{"compound": "LaY₃O₆", "space_group": "Ia3̄", "method": "HSE06", "electronic contribution to the dielectric constant": 3.61, "minimum optical phonon frequency at q = 0 [cm-1]": 75, "frequency of the highest optical mode at the Γ point (LO–TO splitting included) [cm-1]": 611}
{"compound": "Rb₂MgBr₄", "space_group": "I4/mmm", "system": "(001) face", "method": "r2SCAN+rVV10", "E_ads of CO (this calculation's functional) [eV]": -0.207, "CO bond length after adsorption [Å]": 1.128}
{"compound": "AgInSiSe₄", "space_group": "I4̄", "method": "r2SCAN+rVV10", "average volume per atom [Å3/atom]": 26.8}
{"compound": "Sn₂OF₅", "space_group": "C2/m", "system": "(201̄) face", "method": "r2SCAN", "γ_surf [J m⁻²]": 0.47}
{"compound": "SnS₂", "space_group": "Fd3̄m", "system": "Y-for-Sn substitution", "method": "r2SCAN, against HSE06's band edges", "donor CTL below the CB minimum [eV]": 1.33, "acceptor level above the VBM [eV]": 0.75, "min(ET − EV, EC − ET) for the deepest defect level [eV]": 0.75}
{"compound": "TiO(SO₄)", "space_group": "Pnma", "method": "HSE06", "computed band-gap energy [eV]": 3.71}
{"compound": "Ca₈ScIn₁₅O₃₂", "space_group": "R3̄m", "method": "r2SCANh", "average volume per atom [Å3/atom]": 14.1}
{"compound": "SbSe₂", "space_group": "C2/m", "method": "r2SCAN+rVV10", "incompressibility [GPa]": 29}
{"compound": "fergusonite SmNbO₄", "system": "(010) face", "method": "the study of adsorption in HSE06 (starting from r2SCAN's structures)", "HSE06 adsorption energy of OH [eV]": 2.24}
{"compound": "Mg3WO6", "space_group": "R-3", "method": "r2SCAN", "total magnetic moment per atom [μ_B/atom]": 0.00}
{"compound": "Ti2TaMo2", "space_group": "R-3m", "system": "(11-20) surface", "method": "PET-MAD", "adsorption energy of intact H₂O from a machine-learned potential, with geometries optimized by the same potential [eV]": -0.82}
{"compound": "Cu2MoO4", "space_group": "C2/c", "method": "r2SCAN+rVV10", "heat of formation [eV/atom]": -1.42}